Q: What does PBEsol give for a 5-atom iron nucleus on the clean RuAl(110) surface (lowest flat-lying form) (remark: its magnetic state differs between methods)?
A: The minimum intra-cluster Fe-Fe bond length is 2.29 Å, the d<sub>min</sub>(Ru_surf) is 2.32 Å, the total Bader charge of the cluster is -0.11 e, the m<sub>s</sub> of the cluster (Hirshfeld, net) is 8.4 Bohr magnetons and the cluster/support interaction energy with the isolated cluster kept at its adsorbed geometry (positive for attraction) is 13.28 eV.

Task: estimate the r2SCAN+rVV10 result for a 3-atom Fe cluster on bare GaN(10-10) (lowest flat-lying form).
Answer: minimum intra-cluster Fe-Fe bond length 2.23 Å, d<sub>min</sub>(N_surf) 1.88 Å, total Bader charge of the cluster 0.73 e, m<sub>s</sub> of the cluster (Hirshfeld, net) 10.0 Bohr magnetons and cluster/support interaction energy with the isolated cluster kept at its adsorbed geometry (positive for attraction) 5.67 eV